{"compound": "elemental silicon-I", "system": "nitrogen interstitial, charge +1, C2v symmetry, local vibrational mode: the highest of 2, mainly a stretch of Si-N", "method": "r2SCAN meta-GGA", "isotopic shift in harmonic frequency on replacing the defect's ¹⁴N with ¹⁵N [cm^-1]": -20.6, "harmonic frequency shift on substituting ³⁰Si for ²⁸Si at a neighboring site 1.70 Å from the defect N atom [cm^-1]": -8.7}